HSE06+SOC gives GaSb/Al0.5Ga0.5Sb on GaSb(001) a band offset CBM(Al0.5Ga0.5Sb) − CBM(GaSb) of 0.371 eV, a band offset VBM(GaSb) − VBM(Al0.5Ga0.5Sb) of 0.224 eV, a calculated band gap of GaSb of 0.589 eV and a calculated band gap of Al0.5Ga0.5Sb of 1.18 eV.
r²SCAN+rVV10 gives Fm-3m CaO(100) covered by I4/mcm V5Si3(110), fit 2 a minimum interfacial distance of 2.03 angstrom and an interfacial dipole shift of 3.18 eV.